Calculated properties

- tetragonal La1 Ni1 Sc2 (P4/mmm): PBEsol incompressibility 59 GPa